First-principles data

Within r²SCAN on r²SCAN+rVV10 geometries, an F atom (in F5W; bonded to W; accepting an H bond from O; one of 4 alike) of the adsorbed product of the step O-H* + WF6 → O-WF5* + HF on a-InGaZnO₄ (6.9 OH/nm²) (coverage 0.86 per nm²) (remark: one small patch, and a learned potential made the glass; the surface is metastable, as it has a lower form; the product may have lower forms) is found to have an initial-state Bader charge of F (no core hole) of -0.66 e, a final-state Bader charge of F, including the core-hole charge of 0.03 e, a Bader electron gain ΔN of the adsorbate in response to core ionization (overestimates the transferred charge) of 0.31 and a spread of the F 1s initial-state shifts across like atoms (highest minus lowest) of 0.21 eV.
H₂Se adsorbed on the bare (111) facet of Ir (coverage 0.98 per nm², intact) was studied in r²SCAN+rVV10 (remark: at best metastable, as a reacted form is lower in r2SCAN+rVV10), where its shortest bond from adsorbate Se to surface Ir equals 2.45 angstrom and its largest change in selenium-hydrogen bond length on adsorption equals 0.020 angstrom.
diffusion of the interstitial H along the Σ7 (321)[-111] symmetric tilt grain boundary in diamond-cubic Si (charge 0) was studied in DD-PBE0 (remark: not checked against measurements), where its segregation energy with respect to the identical defect in bulk silicon (negative = favourable) equals -0.96 eV.
Within r²SCAN+rVV10, a free-standing (110) film of 6 cation layers cut from tetragonal (P42/nmc) Hf0.5Zr0.5O2 (indexed on a 3.6 × 3.6 × 5.2 Å cell, Hf and Zr in alternate planes, with 1 H2O taken up on each face per 26 Å² cell) (remark: not checked against measurements; it may have no barrier to the lower form; only metastable) is found to have an interlayer separation Δz between cation planes 1 and 2 (plane 1 at the surface, two-face average) of 2.560 angstrom, an interlayer separation Δz between cation planes 2 and 3 (plane 1 at the surface, two-face average) of 2.518 angstrom and an interlayer separation Δz between cation planes 3 and 4 (plane 1 at the surface, two-face average) of 2.570 angstrom.
Si–O bond cleavage at Si(OH)₂-O in the Si(OH)₂O(SiH₂O)₂ ring (a cluster model of strained SiO₂) by H₃PO₄ in aqueous solution (3 further explicit waters, etchant at 1 mol/L, associative path) was studied in LC-ωPBE-D3(BJ)/SMD//B3LYP-D4 (remark: this method missed its lab check), where its Gibbs free energy of the product complex relative to the separated reactants at 25 °C equals 7.3 kJ mol⁻¹.
The reaction Mg* + Cl* + HCOOH(g) → Mg(HCOO)* + HCl(g) at a top Mg atom (originally bonded to 5 Cl) on MgCl2(10-14) (1.56 nm² cell) was studied in HSE06-D3(BJ)//r²SCAN+rVV10 (remark: not checked against measurements), where its ΔE_rxn for the ligand-uptake step equals -0.07 eV.
Within a collision-limit estimate on PBE0-D3(BJ), the gas-phase reaction [NiI2]2 → 2 NiI2 (remark: not checked against measurements; a ground state's spin is unsure) is found to have a common logarithm of an upper bound on the high-pressure-limit rate constant in s⁻¹ at 200 °C of 2.9, a common logarithm of an upper bound on the high-pressure-limit rate constant in s⁻¹ at 300 °C of 5.5 and a common logarithm of an upper bound on the high-pressure-limit rate constant in s⁻¹ at 400 °C of 7.3.
gaseous SnHEt3⁻ (doublet, anion of: triethylhydridotin) was studied in ωB97X-D3(BJ) (remark: the ion is at best metastable), where its centre-to-ligand Sn–H distance equals 1.889 angstrom, its minimum center–ligand bond length r(Sn–C) equals 2.205 angstrom, its maximum centre-to-ligand Sn–C distance equals 2.303 angstrom, its smallest C–Sn–C valence angle equals 92 °, its widest angle at tin between two Sn–C bonds equals 101 ° and its θ_min(C–Sn–H) equals 93 °.
Within ωB97M-V//ωB97X-D3(BJ), the gas-phase dissociative ionization e⁻ + MoO2(OiPr) → MoO(OiPr)⁺ + O + 2 e⁻ (remark: not checked against measurements) is found to have a reaction threshold energy from thermochemistry at 0 K of 13.66 eV.
Within ωB97M-V/C-PCM//B3LYP-D4, the aqueous-phase reaction of CH₃COOH with Si(OH)₃(OSiH₃) to form Si(OH)₃(OC(O)(CH₃)) and SiH₃(OH) (undissociated molecules at 1 mol/L in pure water, no explicit solvent) (remark: checked against only a few measurements) is found to have a ΔG of reaction (25 °C) of 28.7 kJ mol⁻¹.
Within ωB97X-D3(BJ), the homogeneous gas reaction in which NbI₅ and SiH₂Cl₂ swap ligands to yield NbClI₄ and SiH₂ClI is found to have a ΔrS(298 K, 1 bar) of 15.0 J/(mol K) and a zero-point energy correction to the reaction enthalpy of -0.4 kJ mol⁻¹.
A surface W atom (bonded to 10 W, and to F of the adsorbate; level with the adsorbate-free surface's top heavy atom; one of 4 alike) beside intact adsorbed MoF6 on clean W(110) surface (coverage 0.88 per nm²) was studied in RPBE ΔSCF on r²SCAN+rVV10 geometries (remark: its lab check passed, but had no case like this; partly dissociated, with a bond stretched by over 18%; at best metastable, as a reacted form is lower), where its binding energy of the W 4f7/2 photoemission line (zero at the Fermi level, calibrated using one measured line) equals 31.44 eV and its W 4f7/2 CLS relative to the substrate component equals 0.04 eV.
Within one-shot HSE06 on r²SCAN+rVV10 orbitals and geometries, a free-standing (100)-cut membrane of rutile-structured TiO₂ (P42/mnm) comprising 10 cationic layers (bare) (remark: not checked against measurements; these methods wrongly put other TiO2 phases below rutile) is found to have a total energy minus that of the bulk rutile (P42/mnm) phase of 127.7 meV per cation.
Within r²SCAN+rVV10, the tetragonal (P42/nmc) phase of ZrO₂ doped with Y on 6.25% of cation sites, with 1.56% of the O sites vacant for charge compensation (stress-free, one quasi-random Zr30Y2O63 cell) is found to have a smallest of the three pseudocubic lattice parameters of 5.097 angstrom, an intermediate axis length of the pseudocubic unit cell of 5.103 angstrom and a long-axis lattice parameter of the pseudocubic cell of 5.181 angstrom.
rutile TiO2 with 2 In for Ti and 2 Ta for Ti in 8 formula units (lowest arrangement found, stress-free, space group Ima2, the ideal rutile cell's axes a ≤ b) was studied in r²SCAN+rVV10 (remark: not checked against measurements), where its unit cell parameter a equals 4.703 angstrom, its lattice parameter b equals 4.703 angstrom, its lattice constant c equals 3.071 angstrom, its volume per formula unit equals 33.95 Å^3 and its max(abs(α − 90°), abs(β − 90°), abs(γ − 90°)) equals 1.5 °.
Within PBE0-D3(BJ)//ωB97X-D3(BJ), the gas-phase dissociative ionization e⁻ + SbH2(NEtMe) → SbH2⁺ + NEtMe + 2 e⁻ (remark: not checked against measurements) is found to have a reaction threshold energy from thermochemistry at 0 K of 10.64 eV.